DFT results

According to harmonic transition-state theory on optB88-vdW//rev-vdW-DF2, the elementary step cyclo[C(O)CCH2CHCCCH2CH2]* → cyclo[CCCH2CH2CCCH2CH]* + O* on the Ir(100) surface (remark: the same calculation in rev-vdW-DF2 missed its lab check on barriers) has a log10 of the forward rate constant in s⁻¹ (200 °C) of -0.7, a log10 of the forward rate constant in s⁻¹ (300 °C) of 1.7, a log10 of the forward rate constant in s⁻¹ (400 °C) of 3.5 and a log10 of the backward rate constant in s⁻¹ (300 °C, per site at unit coverages) of 2.0.

At the harmonic transition-state theory on RPBE//rev-vdW-DF2 level, the step Ru(acac)3* → Ru(CH3C(O)CHC(CH2)O)(acac)2* + H* on the (10-15) face of ruthenium precovered by 1.2 acetylacetonate adsorbates per nm² (1.69 nm² cell, acac: acetylacetonate) (remark: may be too fast, as any rise to the separated fragments isn't counted; the reactant is unbound in this method, so this means little) shows a log10 of the forward rate constant in s⁻¹ (200 °C) of 9.5, a log10 of the forward rate constant in s⁻¹ (300 °C) of 10.1 and a log10 of the forward rate constant in s⁻¹ (400 °C) of 10.5.

At the harmonic transition-state theory on optB88-vdW//rev-vdW-DF2 level, CH3C* + O* → CH2C* + OH* on Rh(100) (remark: the same calculation in rev-vdW-DF2 missed its lab check on barriers) shows a log10 of the forward rate constant in s⁻¹ (200 °C, per site at unit coverages) of -1.4, a log10 of the forward rate constant in s⁻¹ (300 °C, per site at unit coverages) of 0.9, a log10 of the forward rate constant in s⁻¹ (400 °C, per site at unit coverages) of 2.5 and a log10 of the backward rate constant in s⁻¹ (300 °C, per site at unit coverages) of 3.0.